At the PET-OMat-S (machine-learned potential) level, ScAuO2 (R-3m) shows a bulk elastic modulus of 127 GPa.
At the PET-OMat-S (machine-learned potential) level, CdAlZn4Ti6 (C2/m) shows a bulk elastic modulus of 103 GPa.
At the HSE06+D3(BJ) level, Sn2ZrSe6 (P-3m1) shows a bulk elastic modulus of 41 GPa.
According to r2SCAN, MgGa2SnN4 (I-42m) has a bulk elastic modulus of 163 GPa.
At the PET-OMat-S (machine-learned potential) level, In5Sb3Te3 (Pmm2) shows a bulk elastic modulus of 22 GPa.
According to PET-MAD-S 1.6 (machine-learned potential), SnGe7C4 (C2) (remark: doubtful: the cell is unstable against strain in DFT) has a bulk elastic modulus of 119 GPa.
At the PET-MAD-S 1.6 (machine-learned potential) level, ordered TiTa0.5Nb0.5Ge2As2 (I4mm) shows a bulk elastic modulus of 114 GPa.
At the PBEsol level, GaZrSc (P4/nmm) shows a bulk elastic modulus of 90 GPa.
At the PET-OMAD-S (machine-learned potential) level, ordered PbS0.2Se0.4Te0.4 (R3m) shows a bulk elastic modulus of 46 GPa.
According to PET-OMAD-S (machine-learned potential), ordered Mg0.75Zn0.25Se0.5Te0.5 (Amm2) has a bulk elastic modulus of 42 GPa.
At the MACE-MPA-0 (machine-learned potential) level, SnMnBaSb (Cmcm) shows a bulk elastic modulus of 39 GPa.
At the PBEsol level, W5Ti3 (Pmm2) shows a bulk elastic modulus of 233 GPa.
At the N12 level, RbGeH3 (P21/m) shows a bulk elastic modulus of 9 GPa.
At the SevenNet-l3i5 (machine-learned potential) level, IrRu2Hf3 (P4/mmm) shows a bulk elastic modulus of 214 GPa.
At the PET-MAD-S 1.6 (machine-learned potential) level, Sn3PdAu4 (Pmm2) shows a bulk elastic modulus of 87 GPa.
At the PBEsol level, chalcopyrite cadmium silicon arsenide shows a bulk elastic modulus of 67 GPa.
According to SevenNet-l3i5+D3(BJ) (machine-learned potential), ordered BeS0.2Se0.8 (R3m) has a bulk elastic modulus of 87 GPa.
At the r2SCAN level, CuCdOS (P4/nmm) shows a bulk elastic modulus of 64 GPa.
According to PBEsol, Sn3MgSe4 (Cmmm) has a bulk elastic modulus of 58 GPa.
At the MACE-MPA-0 (machine-learned potential) level, Au2Ba5O8 (I4/mmm) shows a bulk elastic modulus of 70 GPa.
At the PET-MAD-S 1.6 (machine-learned potential) level, Ta2Pd (Fmmm) shows a bulk elastic modulus of 189 GPa.
At the HSE06 level, Al2RuTi (F-43m) shows a bulk elastic modulus of 181 GPa.
At the MACE-MPA-0 (machine-learned potential) level, ZnSr2O2Br2 (C2/m) shows a bulk elastic modulus of 42 GPa.
According to PET-OMat-S (machine-learned potential), Be2Zn2STe3 (Pm) has a bulk elastic modulus of 53 GPa.
At the PET-OMat-S (machine-learned potential) level, ordered ZnSe0.75Te0.25 (R3m) shows a bulk elastic modulus of 51 GPa.
According to PBEsol, ordered AgAlS0.5Se1.5 (C2) has a bulk elastic modulus of 48 GPa.
According to PET-OMAD-S (machine-learned potential), rock-salt indium phosphide (Fm-3m) has a bulk elastic modulus of 80 GPa. When InP (Fm-3m) is measured, the bulk modulus is 130 GPa (6-coordinate, high-pressure phase).
At the PBEsol level, In3Ag3Te5Se (Cm) shows a bulk elastic modulus of 63 GPa.
According to PET-OMat-S (machine-learned potential), Cr2MnSe4 (P-1) (remark: doubtful) has a bulk elastic modulus of 54 GPa.
At the r2SCAN level, ZnBeSi2Sb4 (I-4) shows a bulk elastic modulus of 60 GPa.
According to PBEsol, Fe3Mo3Pt2 (R32) has a bulk elastic modulus of 228 GPa.
At the rVV10 level, Nb3TeSe8 (C2/m) shows a bulk elastic modulus of 41 GPa.